Within MACE-MPA-0 (machine-learned potential), a neutral Pb interstitial in PtPbAsO6 [P312] (27-atom supercell, referenced to the pure elements) is found to have a formation energy of 0.0 eV.